Calculated properties

compound & symmetry & case & functional & remark & result & lab value \\
\hline
RePt$_3$(0001) surface & #166 & - & DFT (r2SCAN) & - & adsorption energy of CO by r2SCAN -1.55 eV & - \\
Cs$_2$Ba$_4$Ag$_2$Au$_{21}$ & #12 & - & r2SCAN, for its lowest face & - & surface energy 0.05 J/m² & - \\
monazite-type bismuth phosphate & - & - & a fit to the RPA's screening (on r2SCAN's bands) & - & inverse range of the screening 1.38 Å⁻¹ & - \\
indium nitride (InN) & #58 & (110) slab & DFT (r2SCAN) & perhaps lowered by a distortion & surface energy 1.48 J/m² & - \\
Rb2BeZnP2 & Pmma & - & hybrid DFT (HSE06) & - & calculated least direct gap 1.29 eV; calculated band gap with spin-orbit coupling 1.29 eV & - \\
sulvanite Cu$_3$NbTe$_4$ & - & - & DFT (r2SCAN) & - & net magnetic moment 0.00 μB per atom & - \\
Cs$_3$CaSn$_2$Br$_9$(011) surface & #62 & same facet, different termination & r2SCAN+rVV10 & perhaps lowered by a distortion & surface energy 0.28 J/m² & - \\
orthorhombic Au1 N1 Zr2 & Cmcm & - & DFT (r2SCAN) & - & density 10.19 g/cm³; energy above competing phases -25 meV/atom; cohesive energy 6.22 eV/atom; states at Fermi level 0.26 per eV per atom & - \\
Nb2S3 & P-31m & (0001) surface & DFT (r2SCAN) & - & surface energy 0.05 J/m² & - \\
Li$_2$SrB$_{14}$ & #127 & - & DFT (r2SCAN) & - & shear modulus 116 GPa; Young's modulus 278 GPa & - \\
AgCu$_4$ZnO$_8$ & #12 & - & DFT (r2SCAN) & - & density 5.85 g/cm³; energy above competing phases 136 meV/atom; cohesive energy 3.63 eV/atom; states at Fermi level 0.31 per eV per atom & - \\
BaThRe$_4$Si$_4$C$_2$ & #123 & - & DFT (r2SCAN) & - & density 10.67 g/cm³; cohesive energy 6.30 eV/atom; states at Fermi level 0.515 per eV per atom & - \\
Na$_4$Li$_3$Ag$_2$Mg$_3$Te$_8$ & #1 & - & DFT (r2SCAN) & - & formation energy -0.93 eV per atom & - \\
MgAl6SiAs8 & Pmn21 & (010) surface & DFT (r2SCAN) & - & surface energy 0.66 J/m² & - \\
Ga$_{11}$AlO$_{18}$ & #143 & - & hybrid DFT (HSE06) & - & calculated band gap 4.90 eV & - \\
BaSrBe$_4$N$_4$ & #125 & - & r2SCAN+rVV10 & - & density 4.20 g/cm³; energy above competing phases 0 meV/atom; cohesive energy 5.12 eV/atom & - \\
Nb$_3$MoTe$_2$ & #99 & - & r2SCAN+rVV10 & - & shear modulus 27 GPa; Young's modulus 72 GPa & - \\
Rb$_2$Sn$_2$O$_3$ & #166 & - & hybrid DFT (HSE06) & - & calculated band gap 1.79 eV & - \\
LaY$_2$SbN & #63 & - & DFT (r2SCAN) & - & density 6.27 g/cm³; cohesive energy 5.12 eV/atom; states at Fermi level 0.414 per eV per atom & - \\
AuInO$_2$F$_2$ & #10 & - & G0W0@r2SCAN (with r2SCAN's spin-orbit coupling added) & - & calculated least direct gap by G0W0 with spin-orbit coupling 3.61 eV; calculated excess of the least direct gap over the band gap by G0W0 with spin-orbit coupling 0.26 eV & - \\
Rb$_2$CrSe$_3$ & #12 & - & r2SCAN+rVV10 & - & volume 32.7 Å³ per atom & - \\
pyrochlore Hg$_2$Ta$_2$O$_7$ & - & - & DFT (r2SCAN) & - & electronic permittivity by r2SCAN 6.13 & - \\
monoclinic gadolinium oxide & - & - & DFT (r2SCAN) & - & formation energy -3.70 eV per atom & formation enthalpy -1819.6 kJ/mol (monoclinic, 298 K) \\
Sc4ZrN4 & R-3m & (0001) surface & DFT (r2SCAN) & - & surface energy 1.63 J/m² & - \\